## ScGaI4 [C2/m, No. 12]
r2SCAN+rVV10 results
m*_DOS,h: 0.51 mₑ
effective DOS Nv (T = 300 K): 9.1e+18 per cm³
energy separation between the two highest valence bands: 1.38 eV

## divanadium pentoxide [P1, No. 1]
r2SCAN+rVV10 results
m*_DOS,h: 6.2 mₑ
effective DOS Nv (T = 300 K): 3.9e+20 per cm³
energy separation between the two highest valence bands: 0.20 eV

## RhTe2Br [C2/m]
r2SCAN+rVV10 results
m*_DOS,h: 0.48 mₑ
effective DOS Nv (T = 300 K): 8.2e+18 per cm³
energy separation between the two highest valence bands: 0.62 eV

## Ca3Ga2Cl8 [C2/m, No. 12]
r2SCAN+rVV10 results
m*_DOS,h: 8.4 mₑ
effective DOS Nv (T = 300 K): 6.1e+20 per cm³
energy separation between the two highest valence bands: 0.01 eV